First-principles data

wurtzite GaN [P63mc], Ge on Ga's site next to interstitial N, charge +1, C1 but nearly Cs symmetry
functional: PBEsol at r²SCAN's lattice
N–N bond length at the defect: 1.336 Å